{"formula": "Rb2CuAgZn2Se4", "sg": "C2/m", "case": "-0.8% uniaxial strain along [100]", "xc": "PBEsol", "E_strained − E_unstrained [meV/atom]": 0.146, "axial stress under uniaxial loading (tensile positive) [GPa]": -0.224}
{"formula": "HfCuP", "sg": "P-6m2, hexagonal", "xc": "MACE-MPA-0 (machine-learned potential)", "polycrystalline shear modulus in the Voigt-Reuss-Hill approximation [GPa]": 85.55, "E_VRH [GPa]": 219.8, "elastic constant C11 [GPa]": 288.1, "elastic constant C12 [GPa]": 141.8, "elastic constant C13 [GPa]": 106.6, "elastic constant C33 [GPa]": 253.6}